Simulation summary

- MoRuSi (P-6m2): DFT-LDA average DOS within approximately ±0.4 eV of the Fermi level 0.484 states/eV per atom
- CrCoAl (I4mm): DFT (PBEsol) average DOS within approximately ±0.4 eV of the Fermi level 0.923 states/eV per atom
- Mo2RhCo (P4/mmm): r2SCAN+rVV10 average DOS within approximately ±0.4 eV of the Fermi level 0.706 states/eV per atom
- Ti2Co4CuRh (P4/mmm), 1 + 1 superlattice: TM average DOS within approximately ±0.4 eV of the Fermi level 0.925 states/eV per atom, spin polarization near EF -40.71 %, highest spin magnetic moment among all atomic sites 0.900 Bohr magnetons
- LaCoGa2Bi (P4/mmm): r2SCAN meta-GGA average DOS within approximately ±0.4 eV of the Fermi level 0.664 states/eV per atom, Voigt–Reuss–Hill shear modulus 30.27 GPa, Young's modulus (Voigt–Reuss–Hill average) 79.68 GPa, elastic stiffness c11 153.2 GPa, elastic stiffness c12 52.69 GPa, elastic stiffness c13 32.25 GPa
- PtAuAg2 (R-3m), periodic 2/2 multilayer: DFT (PBEsol) average DOS within approximately ±0.4 eV of the Fermi level 0.342 states/eV per atom
- TiTaBi (P4/nmm): MS-PBEl (remark: doubtful: the average over energy may be far from the value at the Fermi level itself, and can even change the other way) average DOS within approximately ±0.4 eV of the Fermi level 0.693 states/eV per atom
- TiPd2Al (P63/mmc): MS-PBEl average DOS within approximately ±0.4 eV of the Fermi level 0.619 states/eV per atom